Compound; Space group; System; Functional; Result
orthorhombic tin(II) telluride; Pnma, no. 62; under 2 GPa; rVV10; near-Fermi-level density of states (DOS, window half-width ≈ 0.2 eV) 0.030 states/eV per atom
rhombohedral CaPd2Sn; R-3m, no. 166; -; LDA (VWN); "near-Fermi-level density of states (DOS, window half-width ≈ 0.2 eV) 0.505 states/eV per atom; Fermi-surface average of vF 7.072 10⁵ m/s"
tetragonal Fe7Ga; I4/mmm, no. 139; -; HSE06; "near-Fermi-level density of states (DOS, window half-width ≈ 0.2 eV) 0.387 states/eV per atom; spin polarization around the Fermi energy -40.01 %; elastic stiffness coefficient c11 133.6 GPa; elastic stiffness coefficient c12 148.7 GPa; elastic stiffness coefficient c13 107.5 GPa; elastic stiffness coefficient c33 150.7 GPa"
infinite-layer LaNiO2; -; -2.4% biaxial strain parallel to (001), zero out-of-plane strain; HSE06; "near-Fermi-level density of states (DOS, window half-width ≈ 0.2 eV) 0.079 states/eV per atom; spin polarization around the Fermi energy 66.54 %; largest local spin magnetic moment μ_spin 0.965 μ_B"
orthorhombic chromium tetraboride; Immm, no. 71; +0.8% (001) biaxial strain; vdW-DF3-opt1; "near-Fermi-level density of states (DOS, window half-width ≈ 0.2 eV) 0.121 states/eV per atom; energy relative to the unstrained structure 1.853 meV atom⁻¹; average in-plane stress (σxx + σyy)/2 (tensile > 0) 4.970 GPa"
rhombohedral chromium gallium carbide; R3m, no. 160; -; LAK; "near-Fermi-level density of states (DOS, window half-width ≈ 0.2 eV) 0.562 states/eV per atom; Fermi-surface average of vF 3.093 10⁵ m/s"
monoclinic Ge4Si3C; Pm, no. 6; -3.6% (100) biaxial strain; SG4; "near-Fermi-level density of states (DOS, window half-width ≈ 0.2 eV) 0.214 states/eV per atom; energy relative to the unstrained structure 25.66 meV atom⁻¹; average in-plane stress (σxx + σyy)/2 (tensile > 0) -5.980 GPa"
trigonal SnHf3CGe3; P3m1, no. 156; -; LDA; near-Fermi-level density of states (DOS, window half-width ≈ 0.2 eV) 0.194 states/eV per atom